DFT results

Calculations on Ru/Si-terminated CsCl-type RuSi(110) precovered with 14.4 Si per nm², with SiH₃N(CH₃)₂ adsorbed (0.97 nm² cell) with rev-vdW-DF2 yield a C-N bond length within the adsorbate of 1.48 Å, a N-Si bond length within the adsorbate of 1.79 Å and a longest Si-H bond length within the adsorbate of 1.50 Å. With rev-vdW-DF2, we obtain for SiH3N(CH3)2 adsorbed on Si-terminated C54-TiSi2(111) precovered with 3.7 N(CH3)2 per nm² (1.36 nm² cell) (remark: an adsorbed state may be short-lived; it may split as it lands) a C-N bond length within the adsorbate of 1.45 Å, a N-Si bond length within the adsorbate of 1.73 Å and a longest Si-H bond length within the adsorbate of 1.50 Å.